Simulation summary

Calculations on monoclinic C5FeO5 (C2/c, #15) (+2.4% biaxial strain in the (100) plane) with r2SCAN+D3(BJ) (remark: doubtful) yield a hole mass (harmonic mean over directions) of 6.915 m_e.
With PBEsol, we obtain for SnMg2S3 (P3m1) a hole mass (harmonic mean over directions) of 1.057 m_e.
Calculations on triclinic AgCu3Nb4O12 (P1, #1) with PBEsol (remark: doubtful) yield a hole mass (harmonic mean over directions) of 2.803 m_e.
Calculations on monoclinic Ba3O8V2 (C2/m, #12) with r2SCAN (remark: doubtful: two programs disagree under PBEsol) yield a hole mass (harmonic mean over directions) of 2.293 m_e.
With PBEsol, we obtain for α-AlF3 (remark: doubtful) a hole mass (harmonic mean over directions) of 3.566 m_e.
Calculations on rhombohedral CdLaPS (R-3m, #166) (+1.8% shear strain between [0001] and [1-100]) with PBEsol yield a hole mass (harmonic mean over directions) of 0.603 m_e, an energy relative to the unstrained cell of 0.756 meV/atom and a shear stress of 0.564 GPa.
With rVV10, we obtain for cubic CSe2 (Pa-3, #205) (at 6 GPa) a hole mass (harmonic mean over directions) of 0.595 m_e.
Calculations on rhombohedral S3Se3Sn2Zr (R3, #146) with rev-vdW-DF2 (remark: doubtful: the gap is so narrow that the bands may be inverted) yield a hole mass (harmonic mean over directions) of 0.528 m_e.
With r2SCAN, we obtain for rhombohedral BrCsF2 (R-3m, #166) (on the lattice of CsClF2) (remark: doubtful) a hole mass (harmonic mean over directions) of 3.476 m_e.
With rVV10, we obtain for monoclinic C6H16I2N2Pd (C2/c, #15) (remark: doubtful) a hole mass (harmonic mean over directions) of 2.273 m_e.
With MS2, we obtain for trigonal Mg2O4Si (P-3m1, #164) a hole mass (harmonic mean over directions) of 3.305 m_e.
Calculations on trigonal Mg2PbSe2SnTe2 (P3m1, #156) (-3% biaxial strain in the (0001) plane, other dimensions held) with PBEsol yield a hole mass (harmonic mean over directions) of 0.529 m_e, a median energy of the optical transitions of 3.603 eV, an energy relative to the unstrained cell of 14.93 meV/atom and a mean in-plane stress, positive in tension of -2.591 GPa.